Computed values

We ran r2SCAN on a vacancy of Al next to a vacancy of O in α-Al2O3 [R-3c] (charge -1, atom: O with 3 Al at 1.74 to 1.84 Å, 2.0 Å from the defect) and found that its ground-state Bader charge of O is -1.64 e and its shift in the QTAIM atomic charge of O from its value in the defect-free crystal is 0.03 e.

We ran r2SCAN on r2SCAN+rVV10 geometries on a surface O atom (bonded to H, and to C of the adsorbate; donating an H bond to O; 0.5 Å above the adsorbate-free surface's top heavy atom) beside reacted HNCO (turned into CH2NO2 (with OH from the slab, on Si)) on silanol-terminated SiO2 (α-cristobalite, (101) face) with 4.9 single ≡Si–OH sites per nm² (0.61 nm⁻² coverage) (remark: other products may be lower) and found that its ground-state Bader charge of O is -1.25 e and its QTAIM charge of O in the presence of the core hole, including the hole's charge is -0.91 e.

When an O atom (bonded to C, and to Ge of the surface) of intact adsorbed acetic acid on adsorbate-free Ge(100) with buckled Ge-Ge dimers in a p(2×2) arrangement (0.78 nm⁻² coverage) is calculated with r2SCAN on r2SCAN+rVV10 geometries (remark: less sure, as electrons probably drifted into a level that the hole pulls down), the QTAIM charge of O in the presence of the core hole, including the hole's charge is -0.73 e and the adsorbate's uptake of Bader electrons in response to core ionisation (overstates the charge transfer) is 0.25.

When an O atom (bonded to C and Hf; accepting an H bond from O) of intact adsorbed Hf(OMe)4 on non-crystalline HfO2 carrying 6.7 OH per nm² of surface (0.84 nm⁻² coverage) is calculated with r2SCAN on r2SCAN+rVV10 geometries (remark: one small patch, and a learned potential made the glass), the ground-state Bader charge of O is -1.24 e, the QTAIM charge of O in the presence of the core hole, including the hole's charge is -0.73 e and the adsorbate's uptake of Bader electrons in response to core ionisation (overstates the charge transfer) is 0.24.

When the complex formed by a lithium-on-zinc substitution and a hydrogen interstitial defect in B4 zinc monoxide (charge 0, atom: O with 1 H at 0.97 Å and 3 Zn at 2.04 Å, 1.0 Å from the defect) is calculated with r2SCAN, the ground-state Bader charge of O is -1.29 e and the shift in the QTAIM atomic charge of O from its value in the defect-free crystal is -0.02 e.

When a surface O atom (bonded to 3 Zr, and to Hf of the adsorbate; 1.2 Å below the adsorbate-free surface's top heavy atom) beside the adsorbed product of the step O-HfCl3* + H2O → O-HfCl2(OH)* + HCl (earlier: HfCl4 binds at O-H and loses Cl as HCl) on hydroxylated (-111) surface of monoclinic ZrO2 with 4.5 bridging OH groups per nm² (0.75 nm⁻² coverage) is calculated with r2SCAN on r2SCAN+rVV10 geometries (remark: the product may have lower forms), the ground-state Bader charge of O is -1.34 e and the QTAIM charge of O in the presence of the core hole, including the hole's charge is -0.83 e.

We ran r2SCAN on the complex formed by an aluminum-on-gallium substitution and a tin-on-indium substitution in InGaZnO4 (indium gallium zinc oxide) [P2/m] (row-type Ga/Zn order, net charge +1, at the In position surrounded by 6 O between 2.17 and 2.23 Å away) and found that its Bader charge of one O atom 0.9 Å from the defect center is -1.40 e, its Bader charge of one O atom 2.0 Å from the defect center is -1.44 e, its O Bader charge averaged over 2 atoms located 2.5 Å from the center of the defect is -1.28 e, its O Bader charge averaged over 2 atoms located 2.9 Å from the center of the defect is -1.44 e, its O Bader charge averaged over 2 atoms located 3.0 Å from the center of the defect is -1.28 e and its Bader charge of one O atom 3.7 Å from the defect center is -1.37 e.

We ran r2SCAN on the complex formed by an aluminum-on-hafnium substitution and an aluminum-on-zirconium substitution in HfZrO4 (hafnium zirconate) [Pc] (ferroelectric orthorhombic phase with alternating (001) planes of Hf and Zr, q = -2) and found that its Bader charge of one O atom 1.4 Å from the defect center is -1.38 e, its Bader charge of one O atom 1.7 Å from the defect center is -1.42 e, its Bader charge of one O atom 2.2 Å from the defect center is -1.41 e, its Bader charge of one O atom 2.4 Å from the defect center is -1.43 e, its Bader charge of one O atom 2.6 Å from the defect center is -1.43 e and its Bader charge of one O atom 2.7 Å from the defect center is -1.43 e.

When an O atom (bonded to C) of gaseous formic acid (HCOOH) (free molecule) is calculated with r2SCAN on r2SCAN+rVV10 geometries, the ground-state Bader charge of O is -1.18 e and the QTAIM charge of O in the presence of the core hole, including the hole's charge is -0.63 e.

When interstitial H next to interstitial H in wurtzite BeO [P63mc] (charge 0, atom: O with 4 Be at 1.61 to 1.72 Å, 1.8 Å from the defect) is calculated with r2SCAN, the ground-state Bader charge of O is -1.71 e and the shift in the QTAIM atomic charge of O from its value in the defect-free crystal is 0.01 e.